Task: estimate the HSE06 on r2SCAN geometries result for BP (F-43m) with Sn on 3.12% of the B sites (1.3×10²¹ cm⁻³) (periodic array of neutral dopants, at the undoped r2SCAN lattice, no spin-orbit coupling) (remark: this method missed its lab check).
Answer: optical effective mass (undoped host with as many electrons in rigid bands) 0.410 m_e and unscreened plasma energy (undoped host with as many electrons in rigid bands) 2.12 eV

Task: estimate the HSE06 on r2SCAN geometries result for an O atom (bonded to 2 Ga and 1 Zn; 3.23 Å from the defect) at an O vacancy (charge +2; the missing O was bonded to 2 Ga and 1 Zn; nearest metals Ga at 2.5 Å, Zn at 2.7 Å, Ga at 2.7 Å, Ga at 2.9 Å and Ga at 3.1 Å) in amorphous indium gallium zinc oxide with an atomic ratio of In:Ga:Zn = 1:2:1 (remark: such values missed their lab check; a learned potential made the glass).
Answer: quadrupole coupling C_Q of ¹⁷O 5.62 MHz

Q: What does r²SCAN give for silicon vacancy migration in TiSi [No. 62] (self-diffusion, axes b < c < a) (remark: not checked against measurements; activation energies built on it missed their lab check)?
A: The migration barrier (in all three dimensions) is 2.91 eV.

Task: estimate the LAK on r2SCAN geometries result for an O atom (bonded to 1 In, 1 Ga and 1 Zn; to 1 In, 1 Ga and 2 Zn without the defect; 2.78 Å from the defect) at an O vacancy holding one H (charge -1; as H on metal; the missing O was bonded to 1 In, 2 Ga and 1 Zn; nearest metals Ga at 1.8 Å, Ga at 2.2 Å, In at 2.5 Å, Ga at 3.0 Å and Zn at 3.2 Å) in amorphous In-Ga-Zn oxide (In:Ga:Zn = 3:2:1) (remark: such values missed their lab check; a learned potential made the glass; it may ionize in a larger cell; metals trap two of the electrons, and in HSE06 such forms are almost never as stable as charge +1; includes a lasting rearrangement of the glass).
Answer: quadrupole coupling C_Q of ¹⁷O 3.90 MHz

Task: estimate the r2SCAN with half a core hole result for an O atom (of a hydroxyl; neighbours Ga at 1.86 Å (which has 5 O), In at 2.11 Å (6 O); H at 1.015 Å; 1.01 Å from the defect) at interstitial H (charge +1; as a hydroxyl; nearest metals Ga at 2.3 Å, In at 2.7 Å, In at 2.7 Å, In at 2.9 Å and In at 2.9 Å) in amorphous indium gallium zinc oxide with an atomic ratio of In:Ga:Zn = 3:1:2 (remark: such values missed their lab check; a learned potential made the glass; includes a lasting rearrangement of the glass).
Answer: shift of the onset of the O K-edge absorption (relative to the same atom without the defect) 1.40 eV and shift of the centroid of the O K-edge absorption (relative to the same atom without the defect) 1.92 eV

Task: estimate the transition-state theory with Eckart tunneling on r2SCAN-D4//ωB97X-D3(BJ) result for the gas-phase protolysis WH(NH2)Cp2 + NH3 → W(NH2)2Cp2 + H2 (remark: the same calculation in ωB97M-V missed its lab check on rates).
Answer: log10 of the rate constant in cm³ molecule⁻¹ s⁻¹ (100 °C, high-pressure limit) -35.0, log10 of the rate constant in cm³ molecule⁻¹ s⁻¹ (200 °C, high-pressure limit) -30.5, log10 of the rate constant in cm³ molecule⁻¹ s⁻¹ (300 °C, high-pressure limit) -27.5 and log10 of the rate constant in cm³ molecule⁻¹ s⁻¹ (400 °C, high-pressure limit) -25.4

Q: What does DD-PBE0 give for an O vacancy in amorphous In-Zn oxide (In:Zn = 1:2) (156-atom sample no. 5) (remark: a learned potential made the glass; not checked against measurements; corrected for the glass's own relaxation)?
A: The long-range migration barrier from the deepest site (charge +2) is 1.56 eV.

Task: estimate the HISS result for an In vacancy near the interface of pseudomorphic In0.5Ga0.5As on InP(001) (0.8 Å into the InP from interface 1, at a site bonded to 2 As + 2 P) (remark: one site in one model; a broken-symmetry spin state; the same calculation in HSE06 missed its lab check).
Answer: effective correlation energy U (charge -2) 0.31 eV

Q: What does RPBE give for interfacial diffusion of B at the Ru(0001)/TiN(111) coincidence interface with Ti-terminated TiN (matched at 16:13 surface cells, rotated by 13.9°, TiN strained by 0.3% and 0.3%) (remark: the same calculation in r2SCAN missed its lab check; an idealized interface)?
A: The activation energy including any defect formation (along [2-1-10]) is 1.89 eV, the activation energy including any defect formation (along [01-10]) is 1.89 eV, the activation energy in the easiest direction minus the bulk's is 0.22 eV and the activation energy in the easiest direction minus the bulk's, plus the segregation energy is -0.79 eV.

Task: estimate the r²SCAN result for B on Al's site next to Li on Al's site in wurtzite AlN [P63mc] (charge -1, C1 symmetry, local vibrational mode: the only one found about its light atoms, mostly of atoms other than the defect's B and Li, in a phonon gap) (remark: further local modes may be missing).
Answer: share of the mode's kinetic energy (on a nearby N) 0.14, share of the mode's kinetic energy (on an N 1.96 Å from the defect's Li) 0.10, share of the mode's kinetic energy (on the defect's Li) 0.09, share of the mode's kinetic energy (on an N 1.60 Å from the defect's B) 0.08, share of the mode's kinetic energy (on an N 1.67 Å from the defect's B) 0.05 and share of the mode's kinetic energy (on an N 1.69 Å from the defect's B) 0.03

Q: What does rev-vdW-DF2//r2SCAN+rVV10 give for the reaction O-H* + O-Zr(NEtMe)3* → (O)2Zr(NEtMe)2* + HNEtMe (later ligand exchange; following O-H* + Zr(NEtMe)4 → O-Zr(NEtMe)3* + HNEtMe; the grafted Zr is bonded to one O and one OH of the surface) on amorphous Ta₂O₅ with 4.7 OH/nm² (1.27 nm² cell) (remark: not checked against measurements; may be largely strain; one patch of a glass that a learned potential made)?
A: The reaction energy (to the separated products) is -0.05 eV, the reaction energy (to the adsorbed products, before desorption) is -1.03 eV and the desorption energy of the gaseous product is 0.98 eV.

Task: estimate the r²SCAN result for silver interstitial at the extrinsic Frank partial in Si [No. 227] (Burgers vector 1/3⟨111⟩, line along ⟨110⟩, fault plane (111), core structure: 5/7 ring, with every atom fourfold, one defect per 15.4 Å of line) (remark: not checked against measurements).
Answer: transition level above the bulk valence band (+1/0, at the core) 0.35 eV

Q: What does PBEsol + Landauer transport give for Ru substituting for Al at the Σ5 (310)[001] symmetric tilt grain boundary in θ-CuAl2 (2.2 solute atoms per nm²) (remark: the same calculation in r2SCAN missed its lab check on pure metals' clean boundaries; may include another fault beside the boundary; may not be converged)?
A: The specific resistance added to the clean boundary's is 0.363 fΩ m², the specific resistance is 0.810 fΩ m², the mean electron reflection probability is 43.6 % and the Landauer conductance per area is 0.5386 ×10¹⁵ S/m².

Q: What does optB88-vdW//rev-vdW-DF2 give for the reaction C2H6* → 2 CH3* on Mo/Si-terminated tetragonal MoSi2(110) (remark: the same calculation in rev-vdW-DF2 missed its lab check)?
A: The activation barrier from the adsorbed reactant is 2.64 eV and the energy of the transition state relative to the gas-phase reactant is 2.24 eV.

Task: estimate the BEEF-vdW on rev-vdW-DF2 geometries result for an ordered monolayer of the sulfonic acid C6H6O3S (R-SO3H → RSO3* + H*, R = phenyl, H* on a surface anion) on bare β-Ga₂O₃(010) (4.37 molecules per nm², 3 per cell) (remark: this kind of calculation missed its lab check; such changes were mostly too negative).
Answer: change in work function on coating (the step in the vacuum level, with no band bending) -1.72 eV

Task: estimate the r2SCAN ΔSCF on r2SCAN+rVV10 geometries result for a surface Si atom (bonded to Si and 2 Ge, and to Cl of the adsorbate; 0.6 Å below the adsorbate-free surface's top heavy atom) beside intact adsorbed AlCl3 on Si₀.₅Ge₀.₅(100)-p(2×2) (clean, asymmetric-dimer model) (coverage 0.82 per nm²) (remark: its lab check passed, but had no case like this; one random arrangement of the alloy).
Answer: core-level Si 2p3/2 binding energy (from the vacuum level of the adsorbate-free surface, calibrated to one measured line) 104.90 eV, core-level Si 2p3/2 binding-energy shift (relative to the substrate's own line) 0.69 eV, initial-state part of the Si 2p3/2 shift (relative to the substrate's own line) 0.59 eV and final-state (screening) part of the Si 2p3/2 shift (relative to the substrate's own line) 0.10 eV